DFT-r2SCAN gives Nb at the (10-12)[1-210] symmetric tilt grain boundary in hcp Ru (substituting for Ru 1.3 Å from the boundary plane, one solute atom per 0.69 nm²) (remark: this method missed its lab check) a dopant or impurity segregation energy, bulk Ru substitutional site as zero (negative if trapped) of -0.25 eV.